Compound; Space group; Case; Functional; Remark; Result
an extra Na atom in organosilicate glass (SiCOH) with CH2 as a quarter of its bridges; -; charge 0, mean over cells; r2SCAN; "the glass is a bond-switching model; charge or spin leaves the guest in some cells"; "atoms-in-molecules charge of Na at the migration TS 0.59 e; M_tot (migration transition state) 1 μB; dNN(Na) at the migration transition state 2.37 Å; E_strain of the glass (transition state of migration) 0.26 eV"
CdTe; #216; interstitial sodium at an intrinsic stacking fault on the (111) plane, charge state +1; r2SCAN; -; "Bader charge of Na at the lowest-energy site in the fault 0.84 e; nearest-neighbour distance of Na at the lowest-energy site in the fault 3.141 Å; sodium Bader net charge away from the fault (bulk-like site) 0.83 e; shortest bond length of Na in the bulk-like region away from the fault 3.073 Å"
WC; #187; Na diffusing interstitially; r2SCAN; -; "net Bader charge of the Na atom in the transition state 0.74 e; local magnetic moment on Na in the transition state 0.0 μB; relaxation volume ΔV_rel at the transition state 14.4 Å3; shortest Na-W interatomic distance at the saddle point 2.05 Å; shortest Na-C interatomic distance at the saddle point 2.24 Å"
Na interstitial in a-Al2SiO5; -; q = +1, mean over supercells; r2SCAN; a learned potential made the glass; "atoms-in-molecules charge of Na at the migration TS 0.88 e; M_tot (migration transition state) 0 μB; dNN(Na) at the migration transition state 2.12 Å; E_strain of the glass (transition state of migration) 0.79 eV"
Na interstitial in a-Y2O3; -; q = +1, mean over supercells; r2SCAN; a learned potential made the glass; "atoms-in-molecules charge of Na at the migration TS 0.83 e; M_tot (migration transition state) 0 μB; dNN(Na) at the migration transition state 2.09 Å; E_strain of the glass (transition state of migration) 1.38 eV"
single sodium atom on free-standing monolayer 1H-MoS2 with O in place of both S atoms of one column; -; where the atom settles on the sheet; r2SCAN+rVV10; -; "electrons lost by Na according to Bader charge analysis 0.92 e; r_min(Na–O) 2.19 Å; r_min(Na–S) 2.88 Å"
one Na atom on a free-standing graphene membrane from which one C atom has been removed; -; where the atom settles on the sheet; r2SCAN+rVV10; -; "electrons lost by Na according to Bader charge analysis 0.89 e; Hirshfeld spin population of Na, N↑ − N↓ 0.01 μB; total spin moment M_tot 1 μB; r_min(Na–C) 2.48 Å"
Na dissolved interstitially in amorphous silicon nitride SiN:H with 20% H; -; q = +1, average of the lowest-energy sites of the cells; r2SCAN; "the glass is a bond-switching model; the guest binds to a flaw of the glass in some cells"; "electrons lost by Na according to Bader charge analysis 0.89 e; total spin moment M_tot 0 μB"
Na single atom + V_Se(top) in free-standing 1H-MoSe2 monolayer; -; adsorbed from above; r2SCAN+rVV10; -; "electrons lost by Na according to Bader charge analysis 0.87 e; Hirshfeld spin population of Na, N↑ − N↓ 0.01 μB; total spin moment M_tot 1 μB; r_min(Na–Mo) 3.30 Å"
Na interstitial in a-LaAlO3; -; q = +1, average of the lowest-energy sites of the cells; r2SCAN; a learned potential made the glass; "electrons lost by Na according to Bader charge analysis 0.85 e; total spin moment M_tot 0 μB"
interstitial Na in organosilicate glass (SiCOH) with a CH3/Si ratio of 2/3; -; q = 0, mean over supercells; r2SCAN; "the glass is a bond-switching model; charge or spin leaves the guest in some cells"; "Q_Bader(Na) at the initial minimum of the migration path 0.54 e; M_tot (initial state of migration) 1 μB; NN distance of Na (initial state, IS, of the migration path) 2.48 Å; distortion energy of the amorphous matrix in the initial state of migration 0.13 eV"
amorphous W2C with one W atom replaced by Na; -; average over sites; r2SCAN; a learned potential made the glass; "electrons lost by Na according to Bader charge analysis 0.77 e; atomic volume of Na from Bader analysis 6.5 Å3; magnetic moment per Na atom 0.0 μB; nearest-neighbor distance of Na 2.33 Å"
AlN; #186; sodium interstitial at the I1 intrinsic stacking fault on the (0001) plane, charge state +1; r2SCAN; -; "Bader charge of Na at the lowest-energy site in the fault 0.78 e; nearest-neighbour distance of Na at the lowest-energy site in the fault 1.987 Å; sodium Bader net charge away from the fault (bulk-like site) 0.76 e; shortest bond length of Na in the bulk-like region away from the fault 2.097 Å"
one Na atom on free-standing monolayer 1H-NbS2 with one S vacancy in the upper face; -; where it lands from below; rev-vdW-DF2; -; "electrons lost by Na according to Bader charge analysis 0.90 e; Hirshfeld spin population of Na, N↑ − N↓ 0.00 μB; total spin moment M_tot 0 μB; r_min(Na–S) 2.73 Å"
one Na atom on free-standing pristine monolayer 1T-SnS2; -; where it lands; r2SCAN+rVV10; -; "electrons lost by Na according to Bader charge analysis 0.90 e; r_min(Na–S) 2.77 Å"
Na single atom on defective free-standing 1H-WSe2 monolayer with a four-atom vacancy (1 W + 3 neighbouring Se) cut from the upper side; -; adsorbed from above; r2SCAN+rVV10; -; "electrons lost by Na according to Bader charge analysis 0.87 e; Hirshfeld spin population of Na, N↑ − N↓ 0.01 μB; total spin moment M_tot 1 μB; r_min(Na–Se) 3.04 Å; r_min(Na–W) 3.27 Å"
one Na atom on substrate-free monolayer 1H-WS2 with a W-centred vacancy complex that includes all six S neighbours, three from each face; -; where the atom settles on the sheet; r2SCAN+rVV10; -; "electrons lost by Na according to Bader charge analysis 0.86 e; Hirshfeld spin population of Na, N↑ − N↓ 0.01 μB; total spin moment M_tot 1 μB; r_min(Na–S) 3.16 Å; r_min(Na–W) 3.54 Å"
an extra Na atom in amorphous Ta50N32O18; -; relaxed from the largest voids, mean over sites; r2SCAN; a learned potential made the glass; "net Bader charge on Na in the relaxed resting position 0.87 e; Bader atomic volume of Na in the relaxed resting position 8.0 Å3; Na magnetic moment at the energy minimum 0.0 μB; shortest Na–X distance (X = any atom), relaxed geometry 2.21 Å"
an extra Na atom in amorphous Ta4N5; -; relaxed from the largest voids, mean over sites; r2SCAN; a learned potential made the glass; "atoms-in-molecules (AIM) charge on Na at the saddle of the easiest diffusion jump 0.80 e; Bader volume of Na at the transition state of the easiest hop 6.8 Å3; m_Na at the transition state (TS) of the lowest-barrier hop 0.0 μB; nearest-neighbor distance of Na at the saddle point of the lowest-barrier hop 2.08 Å"
an extra Na atom in amorphous MgAl2O4; -; charge +1, mean over cells' lowest sites; r2SCAN; a learned potential made the glass; "electrons lost by Na according to Bader charge analysis 0.88 e; total spin moment M_tot 0 μB"
NiSi; #62; Na-on-Si substitution; r2SCAN; -; "QTAIM atomic charge q(Na) 0.75 e; μ(Na) 0.0 μB; relaxation volume 5.8 Å3; shortest sodium-nickel distance 2.46 Å; shortest sodium-silicon distance 2.76 Å"
CuAl2; #140; Na-on-Al substitution; r2SCAN; -; "QTAIM atomic charge q(Na) 0.76 e; μ(Na) 0.0 μB; relaxation volume 8.4 Å3; shortest sodium-copper distance 2.72 Å; shortest sodium-aluminum distance 2.92 Å"
GaN; P63mc; interstitial Na at the I2 stacking fault on (0001), charge +1; r2SCAN; -; "Bader charge of Na at the lowest-energy site in the fault 0.77 e; nearest-neighbour distance of Na at the lowest-energy site in the fault 2.02 Å; sodium Bader net charge away from the fault (bulk-like site) 0.79 e; shortest bond length of Na in the bulk-like region away from the fault 2.131 Å"
an extra Na atom in amorphous TiSi2O6; -; charge +1, mean over cells' lowest sites; r2SCAN; a learned potential made the glass; "electrons lost by Na according to Bader charge analysis 0.92 e; total spin moment M_tot 0 μB"
ZnSe; #216; Na interstitial at the (111) coherent twin boundary, rotational twin, charge state +1; r2SCAN; -; "Bader charge of Na at the lowest-energy site in the fault 0.82 e; nearest-neighbour distance of Na at the lowest-energy site in the fault 2.746 Å; sodium Bader net charge away from the fault (bulk-like site) 0.81 e; shortest bond length of Na in the bulk-like region away from the fault 2.688 Å"
interstitial Na atom in normal-density a-SiO2 generated by bond switching; -; q = +1, mean over supercells; r2SCAN; the glass is a bond-switching model; "atoms-in-molecules charge of Na at the migration TS 0.94 e; M_tot (migration transition state) 0 μB; dNN(Na) at the migration transition state 2.49 Å; E_strain of the glass (transition state of migration) 0.35 eV"
single Na atom on freestanding pristine monolayer TaS2 in the 1H phase; -; where the atom settles on the sheet; rev-vdW-DF2; -; "electrons lost by Na according to Bader charge analysis 0.89 e; Hirshfeld spin population of Na, N↑ − N↓ 0.00 μB; total spin moment M_tot 0 μB; r_min(Na–S) 2.76 Å; r_min(Na–Ta) 3.57 Å"
SiC; #186; interstitial Na atom at the (4,4) 4SSF on (0001), 4H polytype, Zhdanov notation read towards the Si face, charge state +1; r2SCAN (VASP); -; "net Bader charge on Na at the most stable site in or next to the fault 0.7 e; minimum Na–C separation for the most stable site at or adjacent to the fault 2.087 Å; sodium Bader net charge away from the fault (bulk-like site) 0.7 e; shortest nearest-neighbour distance d(Na–C) at a site remote from the fault 2.087 Å"
additional sodium atom in an a-C:H matrix with 36 atomic percent hydrogen; -; q = 0, mean over supercells; r2SCAN; "the glass is a bond-switching model; charge or spin leaves the guest in some cells"; "Q_Bader(Na) at the initial minimum of the migration path 0.88 e; M_tot (initial state of migration) 1 μB; NN distance of Na (initial state, IS, of the migration path) 2.35 Å; distortion energy of the amorphous matrix in the initial state of migration 0.62 eV"
Na on Ta's site in amorphous Cu50Ta50; -; mean over sites; r2SCAN; a learned potential made the glass; "electrons lost by Na according to Bader charge analysis 0.72 e; atomic volume of Na from Bader analysis 7.1 Å3; magnetic moment per Na atom 0.0 μB; nearest-neighbor distance of Na 2.54 Å"
C; #227; Na interstitial at the (111) coherent twin boundary, charge state +1; r2SCAN; -; "Bader charge of Na at the lowest-energy site in the fault 0.75 e; nearest-neighbour distance of Na at the lowest-energy site in the fault 1.799 Å; sodium Bader net charge away from the fault (bulk-like site) 0.74 e; shortest bond length of Na in the bulk-like region away from the fault 1.731 Å"
Na interstitial in a-Si2N2O; -; q = +1, average of the lowest-energy sites of the cells; r2SCAN; "a learned potential made the glass; the guest binds to a flaw of the glass in some cells"; "electrons lost by Na according to Bader charge analysis 0.90 e; total spin moment M_tot 0 μB"